Compound	Symmetry	Case	Method	dNN(Pd–N) at q = +1 [Å]	off-centre displacement of the Pd atom at charge +1 [Å]	dNN(Pd–N) at q = 0 [Å]	off-centre displacement of the Pd atom at charge 0 [Å]	dNN(Pd–N) at q = -1 [Å]	off-centre displacement of the Pd atom at charge -1 [Å]
Al7BN8	#8	palladium-for-boron substitution, alloy with ordered site occupancies	HSE06	2.01	0.24	2.10	0.11	2.16	0.18